{"formula": "SrAgGa", "sg": "Pnma", "xc": "r²SCAN", "reflectance trough wavelength [nm]": 700, "dip reflectivity R_dip [%]": 53}
{"formula": "La₂Y₃Pt₄", "sg": "P2₁/c", "xc": "r²SCAN", "mean atoms-in-molecules (AIM) basin volume for La [Å^3]": 23.3, "mean atoms-in-molecules (AIM) basin volume for Y [Å^3]": 15.7, "mean atoms-in-molecules (AIM) basin volume for Pt [Å^3]": 31.9}
{"formula": "LaMgPdCu", "sg": "R3m", "xc": "r²SCAN", "shear modulus G [GPa]": 25.3, "Young's modulus of elasticity [GPa]": 67.3, "Poisson's coefficient ν": 0.33, "volumetric mass density [g cm⁻³]": 6.43, "bulk modulus B [GPa]": 65.0, "universal elastic anisotropy (A_U)": 0.14}
{"formula": "Y₂NiSn₄", "sg": "Amm2", "xc": "r²SCAN", "elastic stiffness constant C44 [GPa]": 33.1, "elastic stiffness constant C55 [GPa]": 38.2, "elastic stiffness constant C66 [GPa]": 47.2}
{"formula": "Ga₃Sn(BO₃)₄", "sg": "R32", "xc": "r²SCAN", "energy separation to the next valence band of the same spin [eV]": 2.01}
{"formula": "NaLi₂SiF₈", "sg": "P2/m", "xc": "HSE", "calculated energy band gap [eV]": 3.80}
{"formula": "Ti₂₀Al₃Si₉", "sg": "Pm", "xc": "r²SCAN", "average volume per atom [Å³/atom]": 15.7}
{"formula": "BaCoN", "sg": "Pnma", "xc": "r²SCAN shifted to the HSE06 gap", "n(0)": 3.10, "ε_∞": 9.59, "refractive index n (λ = 589 nm)": 3.43, "Δn(λ → ∞)": 0.555, "birefringence at 589 nm": 0.248, "photon energy at which the direct absorption coefficient reaches 1 μm⁻¹ [eV]": 0.99}
{"formula": "Ca₂FeIr₄Si₃", "sg": "P-4m2", "xc": "r²SCAN", "bulk modulus K [GPa]": 164}
{"formula": "thallium tetrachlorozincate", "sg": "P2₁/m", "xc": "r²SCAN+rVV10", "EFG V_zz (Zn) [×10²¹ V/m²]": -0.99, "Zn-site field-gradient asymmetry parameter": 0.53, "magnitude of C_Q(Zn) [MHz]": 2.92, "highest Zn NQR frequency [MHz]": 0.836}
{"formula": "SrCa₂PdN", "sg": "P4/mmm", "xc": "r²SCAN", "CIE 1976 lightness": 67, "colour parameter a*": 0.00, "b*": -2, "CIE 1976 a,b chroma": 2}
{"formula": "Na₂SnGeO₅", "sg": "P4/nmm", "xc": "r²SCAN shifted to the HSE06 gap", "n(0)": 1.74, "ε_∞": 3.02, "refractive index n (λ = 589 nm)": 1.77, "Δn(λ → ∞)": 0.022, "birefringence at 589 nm": 0.021, "Abbe no.": 29}
{"formula": "La₂NiGa₄Sn₂", "sg": "I4/mmm", "xc": "r²SCAN", "real part of the dielectric constant at a wavelength of 633 nm": -9.1, "ε_2 at 633 nm": 23}
{"formula": "Hf2VAuN", "sg": "P4/mmm", "xc": "r²SCAN", "magnitude of C_Q(V) [MHz]": 10.6, "highest V NQR frequency [MHz]": 2.28, "EFG V_zz (N) [×10²¹ V/m²]": 0.24, "N-site field-gradient asymmetry parameter": 0.00, "magnitude of C_Q(N) [MHz]": 0.118, "highest N NQR frequency [MHz]": 0.088}
{"formula": "Ni12SnB5", "sg": "Immm", "xc": "r²SCAN", "volume-normalized absorption cross section of a small nanosphere in water (400–700 nm) [μm²/μm³]": 20, "volume-normalized absorption cross section of a small nanosphere in water (700–1350 nm) [μm²/μm³]": 4.8}
{"formula": "V₃Rh₃Pd₂", "sg": "Immm", "xc": "r²SCAN", "worst-axis resistivity scaling figure of merit ρ_0 × λ [×10⁻¹⁶ Ω m²]": 22.9}